Simulation summary

compound & space group & case & method & result \\
\hline
rhombohedral WMoS₄ & R3m, No. 160 & - & PBE+D3(BJ) & volume per atom 17.3 Å³ per atom \\
tetragonal Ti₇C₃N₄ & I4mm, No. 107 & +2% equibiaxial strain in (001) & DFT (PBEsol) & density of electronic states g(E) within roughly 0.4 eV on either side of the Fermi level 0.333 states/eV per atom; energy difference ΔE with respect to the unstrained lattice 14.65 meV per atom; mean in-plane stress (negative in compression) 11.84 GPa \\